Computed values

Within r2SCAN meta-GGA, the (0001) facet of intermetallic CoCu (space group No. 166) (d_slab = 16.4 Å) is found to have a workfunction of 4.93 eV.
A (10-10) surface slab of intermetallic Sr2Cu3Al6 (with a thickness of about 13 Å, orientation given in the ordered crystal's own axes) was studied in HSE06 hybrid DFT (remark: doubtful), where its workfunction equals 2.93 eV.